Calculated properties

Within PET-OMAD-S (machine-learned potential), hexagonal TiPtSi [P6_3mc, no. 186] is found to have a heat of formation of -1.0 eV atom⁻¹.

tetragonal BaPdAlSi2 [I4mm, no. 107] was studied in r2SCAN meta-GGA, where its heat of formation equals -0.5 eV atom⁻¹.

rhombohedral Pb7S2SeTe4 [R3m, no. 160] was studied in DFT (PBEsol), where its heat of formation equals -0.4 eV atom⁻¹.

Within DFT (PBEsol), monoclinic ordered Cs0.5Rb0.5KAuP [Pm, no. 6] is found to have a heat of formation of -0.5 eV atom⁻¹.

tetragonal Na2HgSiSe4 [I-42m, no. 121] was studied in BLYP, where its heat of formation equals -0.8 eV atom⁻¹.

Within DFT-LDA, monoclinic Cu2CdGeS2Te2 [C2, no. 5] is found to have a heat of formation of -0.3 eV atom⁻¹.

Mg2ZrAu4Ge [P4/mmm] was studied in SevenNet-0 (machine-learned potential), where its heat of formation equals -0.4 eV atom⁻¹.

tetragonal SrNiSn3 [I4mm, no. 107] was studied in MS-B86bl, where its heat of formation equals -0.5 eV atom⁻¹.

tetragonal AgO [P4_2/mmc, no. 131] was studied in RPA@r2SCAN (remark: doubtful: it includes the strain energy of another functional's geometry), where its heat of formation equals 0.0 eV atom⁻¹. Experiment gives AgO (P21/c) a formation enthalpy of -12.15 kJ/mol (298 K).

Within r2SCAN meta-GGA, cubic NiCuZnAl [F-43m, no. 216] is found to have a heat of formation of -0.3 eV atom⁻¹.

orthorhombic Zr3Ti3MnCo2Pd3 [Cmm2, no. 35] was studied in r2SCAN meta-GGA, where its heat of formation equals -0.4 eV atom⁻¹.

tetragonal MoFe2InN [P4/mmm, no. 123] was studied in DFT (PBEsol), where its heat of formation equals -0.1 eV atom⁻¹.

monoclinic PbSi5 [C2/m, no. 12] was studied in DFT (PBEsol), where its heat of formation equals 0.2 eV atom⁻¹.

rhombohedral Pb2ZnSnTe4 [R-3m, no. 166] was studied in DFT (PBEsol), where its heat of formation equals -0.3 eV atom⁻¹.

hexagonal YTeF [P6_3mc, no. 186] was studied in SCAN+rVV10, where its heat of formation equals -2.7 eV atom⁻¹.

Within AM05, tetragonal Cu2ZnCl4 [P-42m, no. 111] is found to have a heat of formation of -0.6 eV atom⁻¹.

Within r2SCAN meta-GGA, YPb2SbO6 [C2/m] is found to have a heat of formation of -2.1 eV atom⁻¹.

cubic NaAu3HfTe4 [P-43m, no. 215] was studied in MS1, where its heat of formation equals -0.5 eV atom⁻¹.

rhombohedral TiPdPtTe3Se3 [R3, no. 146] was studied in vdW-DF3-opt2 (remark: doubtful: it relaxed to a cell whose proportions differ from the given one's by over 8%), where its heat of formation equals -0.5 eV atom⁻¹.

Within GAM, monoclinic CaY3Pt4Cd2 [C2, no. 5] is found to have a heat of formation of -0.6 eV atom⁻¹.

Ga5N2PAs2 [R3m] was studied in DFT-LDA (remark: doubtful: it includes the strain energy of another functional's geometry), where its heat of formation equals -0.2 eV atom⁻¹.

Within vdW-DF-cx, VGeP [P4/nmm] (remark: doubtful: it includes the strain energy of another functional's geometry) is found to have a heat of formation of -0.3 eV atom⁻¹.

Within HSE06 hybrid DFT, In5B2Sb7 [I-4m2] (remark: doubtful: it includes the strain energy of another functional's geometry) is found to have a heat of formation of 0.2 eV atom⁻¹.

rhombohedral CaTiO3 [R3c, no. 161] was studied in RPA@r2SCAN, where its heat of formation equals -3.4 eV atom⁻¹. Experiment gives CaTiO3 (Pnma) a formation enthalpy of -397.4 kcal/mol.

Within vdW-DF3-opt2, orthorhombic Cd3S2Se [Immm, no. 71] is found to have a heat of formation of -0.6 eV atom⁻¹.

Within DFT-LDA, tetragonal CaLu2AlO [P4/mmm, no. 123] is found to have a heat of formation of -1.5 eV atom⁻¹.

BaMgPt2Si [I-4m2] was studied in HSE06 hybrid DFT, where its heat of formation equals -0.8 eV atom⁻¹.

Within DFT-LDA, cubic NbRh2Cu [Fm-3m, no. 225] is found to have a heat of formation of -0.4 eV atom⁻¹.

Within HSE06 hybrid DFT, tetragonal SnGe13 [I-4m2, no. 119] (remark: doubtful: it includes the strain energy of another functional's geometry) is found to have a heat of formation of 0.0 eV atom⁻¹.

Within HSE06 hybrid DFT, cubic SrBaAgBi [F-43m, no. 216] (remark: doubtful: it includes the strain energy of another functional's geometry) is found to have a heat of formation of -0.7 eV atom⁻¹.

tetragonal In3BN2P2 [P-4m2, no. 115] was studied in AM05, where its heat of formation equals 0.1 eV atom⁻¹.

Within r2SCAN meta-GGA, monoclinic Ag3P11 [Cm, no. 8] is found to have a heat of formation of -0.1 eV atom⁻¹.